First-principles data

quartz (silicon dioxide) in P3$_{2}$21, trigonal, N–F defect pair ($\mathrm{N_{O}}$–$\mathrm{F_{i}}$), charge -1, spin 1/2, about C1 symmetry, nucleus: O with 2 Si at 1.59 to 1.72 Å, 2.5 Å from the atom with the most spin | r²SCAN on HSE06 geometries (remark: in a test radical the isotropic part was over 25% off the all-electron value) | isotropic ¹⁷O hyperfine coupling a -12.3 MHz | axial ¹⁷O hyperfine coupling b (A∥ = a + 2b) -4.53 MHz
HfO2 in Pca21, interstitial H, charge 0, spin 1/2, about C1 symmetry, nucleus: O with 1 H at 1.05 Å and 3 Hf at 2.12 to 2.32 Å, 1.05 Å from the atom with the most spin | DD-PBE0 on HSE06 geometries (remark: this charge is never the stable one; the electron may be partly the host's own) | isotropic ¹⁷O hyperfine coupling a -112 MHz | axial ¹⁷O hyperfine coupling b (A∥ = a + 2b) -17.1 MHz | quadrupole coupling eQVzz/h of ¹⁷O -5.30 MHz | net spin on the atom (in its Voronoi cell) 0.106 electrons
corundum (aluminium oxide), N–H defect pair ($\mathrm{N_{O}}$–$\mathrm{H_{i}}$), charge +1, spin 1/2, about C1 symmetry, nucleus: O with 4 Al at 1.86 to 1.99 Å, 2.74 Å from the atom with the most spin | r²SCAN on HSE06 geometries (remark: in a test radical the isotropic part was over 25% off the all-electron value) | isotropic ¹⁷O hyperfine coupling a -8.30 MHz | axial ¹⁷O hyperfine coupling b (A∥ = a + 2b) -8.65 MHz